Calculated properties

r²SCAN+U predicts that Mg7Ni16O32Sn (I-42m, No. 121) (remark: the magnetic order is undecided) has a magnetization M of 0.32 μB/atom.
r²SCAN predicts that LiRu6Ta5 (Immm, No. 71) has a magnetization M of 0.00 μB/atom.
r²SCAN predicts that a PdTa3(211) slab (Pm-3n, No. 223) has a workfunction of 4.07 eV.
r²SCAN+rVV10 gives AgBiTe2 (R-3m, No. 166) an enthalpy of formation of -0.18 eV per atom.
HSE06 predicts that GaN4PZn2 (Pmn21, No. 31) has a calculated smallest valence-to-conduction band separation at the same k-point of 3.70 eV and a bandgap calculated with spin–orbit coupling (SOC) of 3.70 eV.
r²SCAN predicts that GaTi6Zn (P-6m2, No. 187) has a maximum on-site magnetic moment of 0.72 Bohr magnetons, a saturation magnetic polarisation Js of 0.01 T and a modulus of the electron spin polarization P(EF) of 9 %.
HSEsol predicts that Cs12Hg12GaSb11Se36 (Cm) has a V/N of 31.6 Å³ per atom.
a search for surface states (r²SCAN+rVV10) gives Ag2CdGeSe3Te (P1, No. 1) (face: (2 0 3)) a calculated energy range of the band gap covered by surface states of 0.33 eV, a calculated band gap narrowing due to occupied surface states of 0.33 eV and a calculated band gap narrowing due to unoccupied surface states of 0.00 eV.
r²SCAN predicts that an AgHf4N3(01-18) slab (R-3m, No. 166) has a workfunction of 3.06 eV.
the study of a defect in HSE06 (in r²SCAN's lattice) gives Al-site Fe in ordered In0.25Al0.75P (P-43m, No. 215) an acceptor transition level of the defect above the valence band maximum (HSE06) of 0.98 eV and a HSE06-calculated depth ΔE of the deepest defect level from the closer of Ec and Ev of 0.98 eV.
r²SCAN gives a EuSb2Zn2(10-12) slab (P-3m1, No. 164) a r2SCAN energy change on adsorption of NH3 without dissociation of -0.93 eV.
r²SCAN predicts that NiTc2U (P4/mmm, No. 123) has an incompressibility of 229 GPa.
r²SCAN gives Sr2Au3In6 (P-62m) an enthalpy of formation of -0.55 eV per atom.
HSE06 gives AgCd2GaTe4 (I-42m, No. 121) a calculated electronic band gap of 1.39 eV.
r²SCAN predicts that a native C interstitial in C2GaV3 (P63/mmc, No. 194) has an interstitial carbon binding energy of -2.28 eV, a relaxation volume of one C interstitial of 7.0 Å3 and a difference in total cell magnetic moment (with minus without one interstitial C atom) of 0.00 Bohr magnetons.
r²SCAN+rVV10 gives the (112) surface of Cu2AuAsTe4 (I-42m) a surface energy of 0.41 J/m².
r²SCAN gives Ga3GdGeNi (I4/mmm, No. 139) a magnetization M of 0.00 μB/atom.
the study of a defect (r²SCAN, against HSE06's band edges) gives a P interstitial defect in β-BiO4Ta an E_form (mid-gap Fermi level, growth conditions favoring the defect) of 1.40 eV and an interstitial E_f at EF = Eg/2 (elemental chemical potential) of -1.44 eV.
r²SCAN predicts that the (01-18) surface of ZrTi2N2 (R-3m) has a surface energy of 2.00 J/m².
r²SCAN+rVV10 predicts that InSnTe (R-3m, No. 166) (remark: no self-trapped carrier was found) has a self-trapping energy EST of a hole of 0.00 eV.
r²SCAN predicts that Mg3Pd2Sc3 (P4/mmm, No. 123) has an average surface energy of the equilibrium crystal shape of 1.03 J/m², a fractional area of the dominant set of symmetry-equivalent faces on the Wulff polyhedron of 41 %, a flatness of the Wulff polyhedron of 1.33, an elongation ratio of the Wulff shape of 1, a Wadell sphericity of the Wulff polyhedron of 0.91 and a formation energy ΔEf for a 5 nm crystallite of -0.299 eV per atom.
Measurements on Ca3InP3 (Pnma) find a density of 3.25 g/cm³ (orthorhombic, X-ray density). r²SCAN predicts that Ca3InP3 (Pnma, No. 62) has a ρ of 3.22 g cm⁻³, an energy above the convex hull of competing phases of -15 meV/atom and a cohesive energy of the solid of 3.85 eV per atom.
HSE06 predicts that Cl4HgMn (P2/m, No. 10) has a calculated smallest valence-to-conduction band separation at the same k-point of 3.08 eV and a bandgap calculated with spin–orbit coupling (SOC) of 3.09 eV.
HSEsol predicts that BiCl5K2 (Pnma, No. 62) has a V/N of 27.0 Å³ per atom.